## SiGe in P3m1, trigonal, substitutional gallium impurity at the silicon site (Ga_Si) (site 3 of 6), 1-in-18 replacement
DFT-LDA results
a-axis lattice constant: 3.910 Å
lattice parameter c: 19.06 Å
⟨d⟩ from the doped site to its 4 NNs: 2.400 Å
volume change per atom: 0.425 %

## Ta4GeC3 in P-43m, neutral C vacancy, 64-atom cell
optB88-vdW results
DOS within ~0.4 eV of EF: 0.464 states/eV per atom